DFT results

[r2SCAN] ordered Ta0.4Nb0.6P in C2/m: P-site bond length averaged over the 6 nearest neighbours = 2.545 angstrom